Computed values

We ran DFT-PBEsol on Ag₄TeSeS₄ [No. 8] and found that its volume per atom is 19.0 Å³ per atom.

When the (001) surface plane of Li₂AuSn₂ intermetallic [No. 141] (4.9 Å thick layer) is calculated with PET-OMAD-S (machine-learned potential), the γ_surf is 0.81 J/m2.